Calculated properties

Q: What does r2SCAN + transition-state theory with r2SCAN vibrations give for CoSi2 (Fm-3m) (0.2 at.% excess Co) (remark: this method missed its lab check on diffusion in compounds; the vibrations may not be converged with the k-points; a lower path may exist)?
A: The log10 of the mass-transport (not tracer) diffusion coefficient of whole formula units in cm²/s at 100 °C is -54.8, the log10 of the mass-transport (not tracer) diffusion coefficient of whole formula units in cm²/s at 300 °C is -35.9, the log10 of the mass-transport (not tracer) diffusion coefficient of whole formula units in cm²/s at 400 °C is -30.6 and the Arrhenius prefactor of the formula-unit diffusivity for net mass transport, non-tracer is 0.3 cm²/s.